Simulation summary

fcc Ir (space group Fm-3m) by PET-MAD-S 1.6 (machine-learned potential) → longitudinal sound velocity v_l (polycrystalline) 4.797 km/s, transverse acoustic velocity v_T in polycrystalline form 2.845 km/s, Debye temperature (elastic) 386.6 K [observed: longitudinal speed of sound = 5.38 km/s (298 K), transverse speed of sound = 3050 m/s, or 3.05 km/s (fcc), Debye temperature = 425 K (fcc, 0 K)]
SrNi3VO8 (space group R-3m) by PBE+U → magnetic moment 0.23 Bohr magnetons per atom
InZnSiN3 (space group Cc), +1.2% biaxial strain in the (001) plane by r2SCAN → mean atomic volume 12.0 A^3/atom
h-BN-type MgO, -2.4% biaxial strain in the (11-20) plane, other dimensions held by HSE06@PBE → computed min. direct gap 5.160 eV [observed: unstrained MgO (Fm-3m): band gap = 7.7 eV (direct, optical)]
ordered Cd0.5Hg0.5S (space group P3m1), +1.5% biaxial strain in the (0001) plane, other dimensions held by PET-OMAD-S (machine-learned potential) → min. optical phonon freq. at Γ (imag. as negative) 30.35 cm-1
Sr2TiTaO6 (space group P4/mmm) by PBEsol → crystal density 6.655 g cm⁻³, average nearest-neighbor distance 2.146 angstrom, length of lattice vector a 5.603 angstrom, length of lattice vector c 3.974 angstrom, Ta-site bond length averaged over the 6 nearest neighbours 1.984 angstrom
InTe (space group P63/mmc) by LDA (remark: without LO-TO splitting) → highest phonon wavenumber at q = 0 (without LO–TO splitting) 215 cm-1
Al2NAs (space group P-4m2) by PET-OMAD-S (machine-learned potential) → C44 64.17 GPa, polycrystalline Poisson's ratio ν (Hill average) 0.293, theoretical Vickers hardness (H_v, empirical model) 8.215 GPa, longitudinal sound velocity v_l (polycrystalline) 7.012 km/s, transverse acoustic velocity v_T in polycrystalline form 3.792 km/s, Debye temperature (elastic) 503.4 K
Ti2Mo2CN (space group I-4m2) by WC → computed E_gap 0.00 eV
scheelite-type AgTcO4, +2% uniaxial strain along [001] by r2SCAN+SOC (remark: doubtful) → CBM effective mass 1.38 m_0
AgCu (space group P3m1), -2.25% biaxial strain in the (11-20) plane by PBEsol → computed E_gap 0.00 eV
CaMg2Sb2 (space group P-3m1), -1.5% biaxial strain in the (0001) plane by HSE06@PBE → computed min. direct gap 2.338 eV